Within r²SCAN, tetragonal ZnGa₂GeN₄ (space group I4̄) is found to have a high-frequency dielectric constant ε_∞ (r2SCAN) of 5.60.

CsCl-type ZrZn was studied in G0W0 from r2SCAN, where its τ_e at 2 eV (G₀W₀) equals 4.5 fs, its G0W0 electron inelastic mean free path at 2 eV equals 2.5 nm, its G0W0 electron inelastic mean free path at 5 eV equals 0.6 nm, its G0W0 hole lifetime at 2 eV equals 3.6 fs and its inelastic scattering length of holes at 2 eV in the G0W0 approximation equals 2.1 nm.

Within r²SCAN, PaAu2Sn (space group P63/mmc) is found to have a ρ of 13.74 g/cc, a ΔE vs. competing phases of -11 meV atom⁻¹, a cohesive energy (E_coh) of 4.57 eV/atom and an electronic density of states at the Fermi level N(E_F) of 0.13 per eV per atom.

Within r2SCAN+rVV10, Li3W2O7 (space group Cmc21) (remark: the magnetic order is undecided) is found to have a maximum local moment m_max of 0.06 μ_B, a net magnetization of 0.03 T, an absolute DOS spin polarization at E_F of 41 % and an E(lowest non-FM order) − E(FM) of 1 meV per magnetic atom.

body-centered cubic SF₆ was studied in HSE06 with spin-orbit coupling, where its HSE06 lowest direct band gap minus fundamental band gap, both including spin–orbit coupling equals 0.00 eV, its ΔE_valley (VBM, HSE06) equals 0.000 meV, its Rashba contribution to the spin texture at the conduction band edge (HSE06) equals 0.00 % and its Rashba character of the spin texture around the valence band maximum in HSE06 equals 0.00 %.

monoclinic Cu₂CdSiTeSe₃(001) (space group Cm) was studied in r²SCAN, where its E_surf equals 0.29 J m⁻².

orthorhombic KBa₂GaO₄ (space group Pnma) was studied in r²SCAN, where its ΔH_f equals -2.43 eV/atom.

rhombohedral Ba₄Pt₃Si₁₆P₄ (space group R3c) (ISPIN = 1) was studied in r2SCAN+rVV10, where its ρ equals 5.23 g/cc and its cohesive energy (E_coh) equals 4.89 eV/atom.